Simulation summary

When a neutral C vacancy in HfZrCO in R3m (28-atom cell) is calculated with DFT-PBEsol, the density of states within about 0.4 eV of the Fermi level is 0.385 states/eV per atom.
We ran WC on MgZn3S2Se2 in Fmm2 (remark: doubtful: it includes the strain energy of another functional's geometry) and found that its formation energy is -0.9 eV per atom.
We ran DFT-PBEsol on the (100) surface of Hf2Al3 in Fdd2 (7.1 Å film) and found that its work function is 4.0 eV.
When MoW2Ge2Si4 in No. 12 is calculated with DFT (r2SCAN), the volume is 14 Å³ per atom.
We ran revPBE+D3(BJ) on a (11-20)-oriented HgKSb surface in No. 194 (4.8 Å thin film) and found that its ionization potential is 3.4 eV.
We ran DFT-PBE on antimony-site tellurium in In3P2Sb in No. 156 (1 out of 4) (remark: doubtful) and found that its substitution energy is -0.2 eV.
We ran r2SCAN+D3(BJ) on PtSnZr2S8 in No. 12 and found that its hole mass (harmonic mean over directions) is 0.720 m_e and its energy of mixing from ZrPtS4 and ZrSnS4 in the P2/m structure is 2.829 meV/atom.
When ordered PbSi1.5Ge2.5 in No. 119 is calculated with DFT-PBEsol, the lattice constant a is 4.101 Å, the lattice constant c is 29.60 Å, the density is 5.750 g/cm³, the mean distance to the nearest neighbour is 2.485 Å and the mean distance from Pb to its 4 nearest neighbours is 2.672 Å.